DFT results

r2SCAN run on HfZrTi2Si8 (Cm), substitutional vanadium on the Ti site, 1/4 substitution finished: density of states within about 0.4 eV of the Fermi level = 0.319 states/eV per atom
PBE+D3(BJ) run on NiAs-type SnCu (P63/mmc), neutral O_i, 32-atom supercell finished: density of states within about 0.4 eV of the Fermi level = 0.318 states/eV per atom